Compound, Space group, System, Method, Remark, Result
rhombohedral Al₂NP, R3m, uniaxially strained by -1% along [1-100], PBE+D3, -, strain energy per atom 0.653 meV per atom; longitudinal stress in uniaxial tension (+) or compression (−) -1.535 GPa
orthorhombic cadmium selenate, Cmcm, uniaxially strained by +0.75% along [100], DFT (r2SCAN), -, strain energy per atom 0.246 meV per atom; longitudinal stress in uniaxial tension (+) or compression (−) 0.731 GPa
1T-hafnium diselenide, -, uniaxially strained by -1.6% along [11-20], PBE+D3(BJ), -, strain energy per atom 2.330 meV per atom; longitudinal stress in uniaxial tension (+) or compression (−) -1.908 GPa
trigonal Co₁₀NiCu, P3m1, "+1.6% biaxial strain parallel to (0001), zero out-of-plane strain", EAM (force field), -, strain energy per atom 6.851 meV per atom; direction-averaged in-plane stress σip (positive for tension) 5.868 GPa
PdNiAgIn2, P3m1, -0.75% biaxial strain in the (0001) plane, MACE-MPA-0 (machine-learned potential), -, strain energy per atom 1.153 meV per atom; direction-averaged in-plane stress σip (positive for tension) -1.326 GPa
monoclinic SnGa₄Se₇, Pc, uniaxially strained by -0.5% along [001], PET-OMAD-S (machine-learned potential), -, strain energy per atom 0.096 meV per atom; longitudinal stress in uniaxial tension (+) or compression (−) -0.233 GPa
orthorhombic ordered Sn₀.₅Ge₀.₅N, Ima2, under biaxial strain of -1.5% in the (001) plane, PET-OMAD-S (machine-learned potential), -, strain energy per atom 4.729 meV per atom; direction-averaged in-plane stress σip (positive for tension) -3.734 GPa
Si2N2O, Cmc21, +1.2% biaxial strain in the (001) plane, DFT-PBEsol, -, strain energy per atom 3.483 meV per atom; direction-averaged in-plane stress σip (positive for tension) 4.156 GPa
cubic Mo₆IrAu, Pm-3, under biaxial strain of +3% in the (110) plane, PET-OMAD-S (machine-learned potential), -, strain energy per atom 29.04 meV per atom; direction-averaged in-plane stress σip (positive for tension) 9.898 GPa
Sn₃Se₄S₂, -, "sheet, +1% in-plane uniaxial strain perpendicular to the shortest lattice vector", PET-OMat-S (machine-learned potential), -, strain energy per atom 0.751 meV per atom; uniaxial membrane stress (negative in compression) 0.543 N/m
rutile vanadium dioxide, P4₂/mnm, under biaxial strain of -2.4% in the (110) plane, DFT-PBEsol, doubtful, strain energy per atom 22.72 meV per atom
hexagonal Ti₂MoAlC₂, P6₃mc, under biaxial strain of -2% in the (11-20) plane, PET-OMat-S (machine-learned potential), -, strain energy per atom 12.69 meV per atom; direction-averaged in-plane stress σip (positive for tension) -8.421 GPa